Calculated properties

According to PBEsol (partly with r2SCAN force constants) + T-matrix and Boltzmann transport, Ta at the Ga position (TaGa) in zinc-blende GaSb (F-43m, No. 216) (neutral defect with 2 unpaired electrons) (remark: the same calculation in r2SCAN missed its lab check; leaves out scattering by the defect's spin or reorientation; the host's gap nearly or wholly closes in this functional; sensitive to a small gap between the defect's levels) has a lattice thermal conductivity at 300 K (1e17 defects/cm³) of 29.8 W/(m K), a lattice thermal conductivity at 300 K (1e18 defects/cm³) of 29.0 W/(m K), a lattice thermal conductivity at 300 K (1e19 defects/cm³) of 24.1 W/(m K), a lattice thermal conductivity at 300 K (1e20 defects/cm³) of 14.2 W/(m K) and a lattice thermal conductivity at 300 K (1e21 defects/cm³) of 5.99 W/(m K).
According to r2SCAN+rVV10 on rev-vdW-DF2 geometries, an ordered monolayer of the amine C6H7N (R-NH2 → RNH2*, R = phenyl) on clean β-Ga2O3(010) slab (remark: not checked against measurements; the uncoated surface has a lower, rebuilt form; a small difference, which magnifies errors) has a reaction energy per added molecule (on going from 1.46 to 2.91 per nm², negative if favourable) of -1.8 eV and a reaction energy per added molecule (on going from 2.91 to 4.37 per nm², negative if favourable) of -1.7 eV.
At the r2SCAN on HSE06 geometries level, the Ge–vacancy complex (GeZr–VO) in monoclinic ZrO2 (charge -1, spin 1/2, on the O site with 3 Zr at a mean 2.09 Å, about C1 symmetry, nucleus: O with 3 Zr at 2.07 to 2.13 Å, 2.69 Å from the atom with the most spin) (remark: in a test radical the isotropic part was over 25% off the all-electron value) shows an isotropic ¹⁷O hyperfine coupling a of -28.0 MHz and an axial ¹⁷O hyperfine coupling b (A∥ = a + 2b) of -3.63 MHz.
According to PBEsol on r2SCAN geometries, Ag solute in W (Pm-3n, No. 223) (remark: the same calculation in r2SCAN missed its lab check) has an equilibrium activation energy of diffusion as an interstitial, from its most stable site of 7.75 eV.
According to HISS, the F–H complex (F_i–H_i) in wurtzite GaN (P63mc, No. 186) (total spin moment of 0 μB in the +2 charge state and 1 μB in the +1 charge state) (remark: the same atoms are lower as another defect; it has rearranged away from the named sites; this method missed its lab check) has a transition level above valence band (+2/+1) of 1.80 eV and a transition level below conduction band (+2/+1) of 2.26 eV.
According to r²SCAN, an O atom (bonded to 1 Ga and 2 Zn; 3.72 Å from the defect) at interstitial H (charge +1; as a hydroxyl; nearest metals Ga at 2.4 Å, Ga at 2.5 Å, Zn at 2.6 Å, Zn at 2.7 Å and Ga at 2.9 Å) in amorphous In-Ga-Zn oxide (In:Ga:Zn = 1:3:6) (remark: such values missed their lab check; a learned potential made the glass; the sign means little, as η is near 1) has a quadrupole coupling C_Q of ¹⁷O of -5.08 MHz and a field-gradient asymmetry η of 0.91.
According to LAK + Landauer transport, substitutional Ti (Ni site) at the (101) twin boundary of NiSi in the MnP structure (0.99 at/nm² of solute) (remark: the same calculation in r2SCAN missed its lab check on pure metals' clean boundaries; a lower structure may exist; may not be converged) has a specific resistance added to the clean boundary's of 0.020 fΩ m², a specific resistance of 1.78 fΩ m², a mean electron reflection probability of 52.3 % and a Landauer conductance per area of 0.2944 ×10¹⁵ S/m².
At the optB88-vdW//rev-vdW-DF2 level, the reaction NiCp(NO)* → Ni(cyclo[CCHCHCHCH])(NO)* + H* on Ni-terminated δ-Ni2Si(100) (axes b < a < c) precovered with 15.3 Si per nm² (supercell area of 1.05 nm²) (remark: the same calculation in rev-vdW-DF2 missed its lab check on clean surfaces' barriers; a lower path, on which other bonds change too, may exist) shows an activation barrier from the adsorbed reactant of 2.41 eV and an energy of the transition state relative to the gas-phase reactant of -0.33 eV.
At the PBE0-D3(BJ) on r2SCAN+rVV10 geometries level, the reaction Si-H + H2S → Si-SH + H2 of one molecule with one Si-H bond in H12Si108 model of a-Si:H with 10% H (typical bond of 1.5 Å, target Si with 1 H and 3 Si neighbours, departing H with 1 Si neighbours) (remark: barely checked against measurements; a learned potential made the glass; some cells of the glass have a lower form; probably about 0.2 eV too low, to judge by coupled cluster on molecules) shows a transition-state energy (relative to the free gas and the empty glass) of 1.64 eV.
According to r2SCAN+rVV10, an unsupported (011) nanosheet comprising 8 cationic layers of orthorhombic Pca21-Hf0.5Zr0.5O2 (polar c axis, alternating Hf and Zr planes, under -3% biaxial strain, clean surfaces) (remark: not checked against measurements; includes the effect of the field from its faces' net charge; it may have no barrier to the lower form; only metastable) has an excess stress per face along the cell's 5.09 Å edge (positive if tensile) of 0.62 N/m, an excess stress per face perpendicular to the cell's 5.09 Å edge (positive if tensile) of 5.14 N/m and a magnitude of the shear excess stress per face along the cell's 5.09 Å edge of 0.79 N/m.
According to a collision-limit estimate on PBE0-D3(BJ), the gas-phase reaction TiF(OMe)3 → Ti(OMe)3 + F (remark: not checked against measurements) has a log10 of an upper bound on the high-pressure rate constant in s⁻¹ (200 °C) of -42.9, a log10 of an upper bound on the high-pressure rate constant in s⁻¹ (300 °C) of -32.3 and a log10 of an upper bound on the high-pressure rate constant in s⁻¹ (400 °C) of -24.8.
At the harmonic transition-state theory on RPBE//rev-vdW-DF2 level, the loss of one F atom from adsorbed RhF6 to the Rh(111) surface, leaving RhF5* and F*, at a NH precoverage of 6.0 per nm² (supercell area of 1.01 nm²) (remark: the layer rearranges into a higher form than its reference, and a lower one may exist; any barrier to entering the layer is left out; may be too fast, as any rise to the separated fragments isn't counted) shows a log10 of the reaction probability per collision from the gas (300 °C, if the layer doesn't block it) of 0.0.
At the DD-PBE0 on HSE06 geometries level, the Zr–vacancy complex (ZrHf–VO) in monoclinic HfO2 (charge -1, spin 1/2, on the O site with 4 Hf at a mean 2.20 Å, about C1 symmetry, nucleus: Hf with 7 O at 2.05 to 2.26 Å, 3.41 Å from the atom with the most spin) shows a net spin on the atom (in its Voronoi cell) of 0.003 electrons.
At the r²SCAN level, Au-for-Si substitution near the SiO2/Si(001) interface (3.6 angstroms inside the silicon from interface 1) (remark: one site in one model; one charge is only metastable) shows a transition level above valence band of Si (+1/0) of -0.08 eV and a transition level above valence band of Si (-1/-2) of 1.14 eV.
At the PBEsol level, a single Sn adatom at a B step (with a triangular microfacet) of Pd(111) (remark: the same calculation in r2SCAN+rVV10 missed its lab check on barriers; the program warned about an electronic state) shows a hopping barrier on the upper terrace of 0.132 eV, a hopping barrier along the step's foot of 0.463 eV, a barrier for descending the step by a hop, from its upper edge of 0.677 eV, a Ehrlich-Schwoebel barrier by a hop (descent saddle less terrace saddle) of 0.620 eV, a barrier for descending the step by exchange, from its upper edge of 0.234 eV and a Ehrlich-Schwoebel barrier by exchange (descent saddle less terrace saddle) of 0.177 eV.
According to HSE06, P replacing the dangling-bond Si (backed by two Si and one O) near HfSiO4 on Si(001) (interface 1 (HfSiO4 on the upper Si(001) face), 0.7 Å into the Si) (remark: one site in one model) has a net spin moment (charge state -2) of 0.00 μB, a length of the P atom's shortest bond, to Si (charge state -2) of 2.200 Å and an intrinsic atomic orbital (IAO) charge of the P atom (charge state -2) of -0.48 e.
At the HSE06 on r2SCAN+rVV10 geometries level, (La, Sc) co-substituted perovskite BaTiO3 (2 La on Ba sites and 2 Sc on Ti sites per 8 formula units) (SQS, no configurational averaging, zero stress, space group: Cm) (remark: not checked against measurements) shows a calculated band gap of 3.89 eV.
According to PBEsol on r2SCAN+rVV10 geometries, (0001)-oriented wurtzite ZnO between short-circuited carbon-terminated TiC(111) electrodes (8 cation layers thick, rock-salt TiC strained to match the film, abrupt interfaces, single domain) (remark: the same calculation in HSE06 missed its lab check; the electrode is strained by up to 5.7%; an electrode reconstructed; sensitive to the k-mesh; a band edge is near the Fermi level in r2SCAN+rVV10, so carriers may spill into the film) has an electron barrier (interface that the polarization points away from) of -1.32 eV, an electron barrier (interface that the polarization points toward) of -0.52 eV, a hole barrier (interface that the polarization points away from) of 2.03 eV and a hole barrier (interface that the polarization points toward) of 1.23 eV.
At the r2SCAN ΔSCF on HSE06 geometries level, a Si atom (bonded to 3 C at 1.99 to 2.00 Å; 0.0 Å from the defect's centre; at the interface) at a Si dangling bond (backed by three C) (charge -1; at the interface) in a stack of SiO2 film on (1-100)-oriented 4H-SiC (remark: atoms' shifts narrowly missed their lab check; one small model of the interface; the frozen core made Si's shifts 12% too large in test molecules) shows a core-level Si 2p binding-energy shift (relative to the mean line inside the 4H-SiC without the defect) of -2.19 eV.
According to r2SCAN+rVV10 on r2SCAN geometries, an extra Co atom in amorphous LaAlO3 (charge +2, Fermi level at mid-gap, mean over cells' lowest sites) (remark: not checked against measurements; a learned potential made the glass) has a solution energy (against bulk Co) of 0.78 eV and a solution energy (against a free Co atom) of -4.11 eV.
According to HSE06+D3(BJ)//r2SCAN+rVV10, 4-atom Zn cluster on a free-standing MoS2 monolayer with 1/16 of the top-layer S atoms removed (unreacted adsorbed state) (remark: the same calculation in r2SCAN+rVV10 missed its lab check; the flat form isn't level) has an energy of the heaped or upright form less the flat-lying form of -0.18 eV.
At the RPBE//r2SCAN+rVV10 level, the reaction Zr* + 4 F* + HBr(g) → ZrF3Br(g) + HF(g) at the added Zr atom (originally bonded to 6 F) on β-ZrF4(100) with one added ZrF4 unit (1.54 nm² cell) (remark: r2SCAN+rVV10 missed its lab check on which materials etch) shows an overall reaction energy per atom removed of 0.02 eV.
According to LAK on r2SCAN geometries, a Zn atom (bonded to 3 O; to 4 O without the defect; 1.80 Å from the defect) at an O vacancy with one H 2.5 Å away (charge -1; as H on metal; the missing O was bonded to 2 In and 2 Zn; the metals nearest to the vacant site are In at 1.7 Å, Zn at 1.8 Å, In at 2.1 Å, Zn at 2.3 Å and Ga at 3.4 Å) in amorphous InGaZnO4 with a low mass density of 5.24 g cm⁻³ (remark: such values missed their lab check; a learned potential made the glass; it may ionize in a larger cell; metals trap two of the electrons, and in HSE06 such forms are almost never as stable as charge +1; the sign means little, as η is near 1) has a quadrupole coupling C_Q of ⁶⁷Zn of 27.1 MHz.
According to transition-state theory on rev-vdW-DF2//r2SCAN+rVV10, the etch step (*O)SiF(CH3)2 + H2O(g) → *OH + SiF(CH3)2(OH)(g) (H2O breaking the last Si-O back bond) on (101) surface of α-cristobalite SiO2 with a single-silanol density of 4.9 nm⁻² (cell area 1.63 nm²) (remark: r2SCAN+rVV10 missed its lab check on barriers) has a log10 of the rate of crossing the barrier in s⁻¹ (from the gas at 1 Torr, per free site, 25 °C) of -12.5, a log10 of the rate of crossing the barrier in s⁻¹ (from the gas at 1 Torr, per free site, 250 °C) of -6.4, a log10 of the rate of crossing the barrier in s⁻¹ (from the gas at 1 Torr, per free site, 600 °C) of -3.1, a log10 of the rate constant of crossing the barrier in s⁻¹ (from the adsorbed state, 25 °C) of -11.6, a log10 of the rate constant of crossing the barrier in s⁻¹ (from the adsorbed state, 250 °C) of -1.5 and a log10 of the rate constant of crossing the barrier in s⁻¹ (from the adsorbed state, 600 °C) of 3.9.